{"formula": "RuAlGa", "sg": "No. 43", "xc": "PET-OMat-S+D3(BJ) (machine-learned potential)", "volume [Å³ per atom]": 13.7}
{"formula": "ZrRh5Al4", "case": "(101) film, about 9 Å thick (on the ordered crystal's own axes), with In for the outermost Al", "xc": "DFT (PBEsol)", "mean distance to the nearest neighbour [Å]": 2.529, "height between the outermost atoms [Å]": 8.854, "distance from a replaced site to the nearest atom of the rest of the film [Å]": 2.686}
{"formula": "cesium monouranate(100) slab", "sg": "No. 139", "case": "8.7 Å slab", "xc": "DFT (r2SCAN)", "electron affinity [eV]": 2.01}
{"formula": "Ti2Rh", "sg": "Cmcm", "case": "(001) surface, 10.9 Å film", "xc": "TASK", "density of states within about 0.2 eV of the Fermi level [states/eV per atom]": 0.979}
{"formula": "BiSbSeTe2", "case": "Br substituting for Te (next to 3 Bi) in a sheet, 12.5% Br", "xc": "DFT-LDA", "remark": "doubtful", "net spin moment of the cell [μB]": 0.342, "largest spin moment on one atom [μB]": 0.015}
{"formula": "Sc₃ZrO₆", "sg": "No. 11", "xc": "HSE03", "remark": "doubtful: the average over energy may be far from the value at the Fermi level itself, and can even change the other way", "density of states within about 0.4 eV of the Fermi level [states/eV per atom]": 0.055}
{"formula": "TiMnFeCo", "sg": "F-43m", "case": "(110) surface, 8.1 Å film", "xc": "DFT (PBEsol)", "remark": "doubtful", "magnetic moment [μB per atom]": 0.77}
{"formula": "zinc metasilicate", "sg": "No. 30", "xc": "DFT (PBEsol)", "lowest optical phonon at the zone centre (negative if imaginary) [cm⁻¹]": 113.6}
{"formula": "diphosphorus trisulfide", "sg": "No. 31", "case": "isolated sheet, 3-layer", "xc": "DFT (r2SCAN)", "ionization energy [eV]": 6.28}
{"formula": "YbAuSb(101̄0) slab", "sg": "No. 186", "case": "16.1 Å slab", "xc": "SCAN+rVV10", "remark": "doubtful: it includes the strain energy of another functional's geometry", "surface energy [J/m²]": 1.21}
{"formula": "Rb₂VF₄", "sg": "No. 139", "case": "neutral missing F atom (next to 2 V), supercell of 28 atoms", "xc": "DFT (r2SCAN)", "mean outward shift of the defect site's first shell of neighbours [Å]": -0.080, "largest shift of a host atom [Å]": 0.124}
{"formula": "Pt₇Ag₅(001) slab", "sg": "No. 12", "case": "20.6 Å slab", "xc": "DFT (r2SCAN)", "work function [eV]": 5.24}
{"formula": "IrNi5Zn4", "sg": "P4/mmm", "case": "(101) surface, 5.2 Å film", "xc": "MACE-MPA-0 (machine-learned potential)", "remark": "doubtful: the cells may differ in a second way, such as a distortion that only some of them made, so their differences needn't come from the stated change", "surface energy [J/m²]": 1.79}
{"formula": "Hf₂NiSi₃", "sg": "No. 69", "case": "neutral missing Ni atom, supercell of 36 atoms", "xc": "DFT (r2SCAN)", "mean outward shift of the defect site's first shell of neighbours [Å]": -0.267, "largest shift of a host atom [Å]": 0.274}
{"formula": "Au₂Ga₅", "sg": "No. 15", "xc": "DFT (r2SCAN)", "formation energy [eV per atom]": -0.09}
{"formula": "LiRuO₃", "sg": "No. 12", "case": "neutral missing O atom (site 1 of 2), supercell of 30 atoms", "xc": "optB88-vdW", "density of states within about 0.4 eV of the Fermi level [states/eV per atom]": 0.540}